First-principles data

Within GGA-PBE, Cu2InN in Cmcm, no. 63 is found to have a density of 6.018 g/cm³, a mean distance to the nearest neighbour of 2.093 Å, a lattice constant a of 3.684 Å, a lattice constant b of 20.98 Å, a lattice constant c of 3.655 Å and a mean distance from the Cu site to its 2 nearest neighbours of 1.883 Å.

YTaTe4 in P-6m2, no. 187 (under 1.5 GPa) was studied in GGA-PBE, where its density equals 7.227 g/cm³, its mean distance to the nearest neighbour equals 2.938 Å and its mean distance from the Ta site to its 6 nearest neighbours equals 2.824 Å.

rock-salt cesium chloride in Fm-3m, no. 225 was studied in GGA-PBEsol, where its density equals 3.416 g/cm³, its mean distance to the nearest neighbour equals 3.446 Å, its lattice constant a equals 6.892 Å and its mean distance from the Cs site to its 6 nearest neighbours equals 3.446 Å. As measured, it has a density of 3.23 g/cm³ (halite type, high-temperature phase) and a = 7.1 Å (β (B1), above 730 K).

Within GGA-PBE, TiNbC2 in R-3m, no. 166 is found to have a density of 6.373 g/cm³, a mean distance to the nearest neighbour of 2.198 Å, a lattice constant a of 3.122 Å, a lattice constant c of 15.26 Å and a mean distance from the Ti site to its 6 nearest neighbours of 2.190 Å.

Within r²SCAN+rVV10, Sr2BiTaO6 in Pmm2, no. 25 is found to have a density of 6.667 g/cm³, a mean distance to the nearest neighbour of 2.089 Å, a lattice constant a of 3.966 Å, a lattice constant b of 7.723 Å, a lattice constant c of 5.376 Å and a mean distance from the Sr site to its 6 nearest neighbours of 2.679 Å.

Within rev-vdW-DF2, Al2Se2Te in R3m, no. 160 is found to have a density of 4.796 g/cm³, a mean distance to the nearest neighbour of 2.615 Å, a lattice constant a of 3.772 Å, a lattice constant c of 28.62 Å and a mean distance from the Al site to its 6 nearest neighbours of 2.682 Å.

Within GGA-PBEsol, BaFeSn2O6 in P4/mmm, no. 123 is found to have a density of 6.579 g/cm³, a mean distance to the nearest neighbour of 2.172 Å, a lattice constant a of 4.061 Å, a lattice constant c of 8.060 Å and a mean distance from the Fe site to its 12 nearest neighbours of 2.809 Å.

Within GGA-PBE, Ti3AlB in Pm-3m, no. 221 (uniaxially strained by -3.6% along [110]) is found to have a density of 3.950 g/cm³, a mean distance to the nearest neighbour of 2.277 Å, a shortest distance from Ti to its first shell of neighbours of 2.111 Å, a longest distance from Ti to its first shell of neighbours of 2.141 Å and a mean transverse strain of 0.830 %.

InTe in Immm was studied in GGA-PBEsol, where its density equals 6.932 g/cm³, its mean distance to the nearest neighbour equals 2.913 Å, its lattice constant a equals 4.367 Å, its lattice constant b equals 4.422 Å, its lattice constant c equals 12.03 Å and its mean distance from the Te site to its 3 nearest neighbours equals 3.047 Å. In experiments on InTe (I4/mcm), the density is 6.29 g/cm³ (298 K).

PbCdS2 in R-3m, no. 166 was studied in GGA-PBEsol, where its density equals 7.058 g/cm³, its mean distance to the nearest neighbour equals 2.780 Å, its lattice constant a equals 4.000 Å, its lattice constant c equals 19.55 Å and its mean distance from the Cd site to its 6 nearest neighbours equals 2.730 Å.

Sr2IrSnO6 in P4/mmm, no. 123 was studied in GGA-PBEsol, where its density equals 7.513 g/cm³, its mean distance to the nearest neighbour equals 2.154 Å, its lattice constant a equals 3.982 Å, its lattice constant c equals 8.113 Å and its mean distance from the Ir site to its 6 nearest neighbours equals 1.995 Å.

Within GGA-PBEsol, Sc4In2SbAs in P4/mmm, no. 123 is found to have a density of 5.967 g/cm³, a mean distance to the nearest neighbour of 2.995 Å, a lattice constant a of 5.119 Å, a lattice constant c of 6.438 Å and a mean distance from the Sc site to its 13 nearest neighbours of 3.192 Å.